| Compound | Space group | Case | Functional | Remark | Result |
|---|---|---|---|---|---|
| C54 titanium disilicide(100) surface | Fddd | 3.6 Å slab | LDA | - | average nearest-neighbor distance 2.430 Å; film thickness measured between the outermost atomic centers 2.196 Å; shortest interatomic distance 2.416 Å |
| BiAuAsBr | R3m | 2D slab, 1L nanosheet | PBE+D3(BJ) | - | average nearest-neighbor distance 2.803 Å; thickness excluding van der Waals radii 4.011 Å; lattice constant a 4.328 Å |
| SrAs | P-62m | (10-10) surface, 7.1 Å film | PBEsol | - | average nearest-neighbor distance 2.800 Å; film thickness measured between the outermost atomic centers 4.739 Å; shortest interatomic distance 2.510 Å |
| MoZrN<sub>2</sub>(11-20) surface | P-6m2 | 4.4 Å slab | PBEsol | - | average nearest-neighbor distance 2.084 Å; film thickness measured between the outermost atomic centers 3.004 Å; shortest interatomic distance 2.004 Å |
| Li2AgAlN2 | Pmn21 | (100) surface, 6.4 Å film | PBE | doubtful: the cells may differ in a second way, such as a distortion that only some of them made, so their differences needn't come from the stated change | average nearest-neighbor distance 1.925 Å; film thickness measured between the outermost atomic centers 6.605 Å; shortest interatomic distance 1.809 Å |
| α-germanium monosulfide | - | 2D slab, 2 layers thick | rev-vdW-DF2 | - | average nearest-neighbor distance 2.435 Å; thickness excluding van der Waals radii 7.906 Å; mean interlayer distance 5.288 Å |
| Hf<sub>3</sub>C<sub>2</sub>N | - | (001)-oriented slab, ~14 Å thick, outermost C replaced by P | PBEsol | - | average nearest-neighbor distance 2.242 Å; thickness excluding van der Waals radii 12.79 Å; minimum distance d<sub>min</sub> from a substitution site to any atom in the rest of the slab 2.439 Å |
| IrRu(110) surface | P4/mmm | 9.5 Å slab | PBEsol | - | average nearest-neighbor distance 2.618 Å; film thickness measured between the outermost atomic centers 7.451 Å; shortest interatomic distance 2.596 Å |
| Ti<sub>2</sub>CN(100) surface | Pmmn | 4.5 Å slab | PBEsol | - | average nearest-neighbor distance 2.062 Å; film thickness measured between the outermost atomic centers 3.083 Å; shortest interatomic distance 2.017 Å |
| Ru2Pt | Immm | (001) surface, 16.5 Å film | PBE | - | average nearest-neighbor distance 2.654 Å; film thickness measured between the outermost atomic centers 14.79 Å; shortest interatomic distance 2.619 Å |
| MgCdSTe(11-20) surface | P3m1 | 8.6 Å slab | PBEsol | - | average nearest-neighbor distance 2.509 Å; film thickness measured between the outermost atomic centers 7.426 Å; shortest interatomic distance 2.368 Å |
| GaTiSb(100) surface | Fdd2 | 5.3 Å slab | PBE | - | average nearest-neighbor distance 2.635 Å; film thickness measured between the outermost atomic centers 3.670 Å; shortest interatomic distance 2.611 Å |